DFT results

wurtzite AlN, Ge incorporated on the Al sublattice paired with Ti incorporated on the Al sublattice (Ge<sub>Al</sub>–Ti<sub>Al</sub>), charge +1, spin 1/2, about Cs symmetry, nucleus: Al with 4 N at 1.87 to 1.90 Å, 3.16 Å from the atom with the most spin, mean of 2 alike; hybrid DFT (HSE06); quadrupole coupling eQVzz/h of ²⁷Al 2.15 MHz; field-gradient asymmetry η 0.84; net spin on the atom (in its Voronoi cell) 0.003 electrons; net s spin on the atom (in its PAW sphere) 0.001 electrons; net p spin on the atom (in its PAW sphere) 0.001 electrons